{"compound": "Ge5Si3", "space_group": "Amm2", "system": "neutral Si-on-Ge antisite (site 3 of 4), 48-atom cell, Ge-rich", "method": "DFT (LDA)", "remark": "doubtful: it includes the strain energy of another functional's geometry", "energy of formation [eV]": -0.03}
{"compound": "Ba2ZnBi2", "space_group": "#72", "method": "r2SCAN+D3(BJ)", "ΔEf [eV/atom]": -0.93}
{"compound": "TiP2S6", "space_group": "#146", "system": "neutral titanium monovacancy (V_{Ti}), 36-atom supercell", "method": "r2SCAN+D3(BJ)-ATM", "calculated largest Eg near the Fermi energy [eV]": 1.106, "calculated energy of the lowest unoccupied state relative to the highest occupied state [eV]": 0.000}
{"compound": "PdSeS", "space_group": "P3m1", "system": "sheet, 2 layers", "method": "r2SCAN+D3(BJ)", "mean nearest-neighbor separation [angstrom]": 2.437, "distance between the outermost atomic planes [angstrom]": 7.516, "mean interlayer d-spacing [angstrom]": 4.939}
{"compound": "Li2CaHfF8", "space_group": "I-4", "system": "Cl substituting for F (next to 1 Hf and 1 Li), 1 in 32", "method": "DFT-r2SCAN", "remark": "doubtful: the cell isn't fully relaxed", "substitutional energy [eV]": 3.23}
{"compound": "MnNi2Zn", "space_group": "Fm-3m", "system": "(110) surface, 8.0 Å film", "method": "r2SCAN+rVV10", "remark": "doubtful", "near-EF spin polarization [%]": -21.38}
{"compound": "ordered Hg0.25Zn0.75Te", "space_group": "#8", "system": "(010) slab, 6.5 Å thick", "method": "DFT-r2SCAN", "ionization potential (IP) [eV]": 5.38}
{"compound": "Mg4SiGeO8", "space_group": "#216", "method": "rigid-ion Morse (force field)", "incompressibility [GPa]": 174}
{"compound": "PdAu3", "space_group": "#194", "system": "(10-10) slab, 9.8 Å thick", "method": "r2SCAN+SOC", "remark": "doubtful: it includes the strain energy of another functional's geometry", "surface energy σ [J m-2]": 1.06}
{"compound": "Ga7AlP7As", "space_group": "#8", "system": "nitrogen dopant on a phosphorus site (N_{P}) (site 1 of 7), substituted fraction x = 1/14", "method": "DFT (LDA)", "remark": "doubtful: it includes the strain energy of another functional's geometry", "substitutional energy [eV]": 0.25}
{"compound": "Ta8Pd", "space_group": "I4/mmm", "system": "(100) surface, 19.3 Å film", "method": "HISS", "remark": "doubtful: it includes the strain energy of another functional's geometry", "surface energy σ [J m-2]": 3.51}
{"compound": "Mg3Y3Pt2Cu", "space_group": "P31m", "system": "neutral Pt vacancy, 27-atom cell", "method": "DFT-r2SCAN", "average outward movement of the atoms coordinating the defect site [angstrom]": 0.062, "max. displacement of host atoms [angstrom]": 0.105}